## NaLiVBr6 (space group C2)
r2SCAN+U+rVV10 results
cell volume per atom: 26 Å³/atom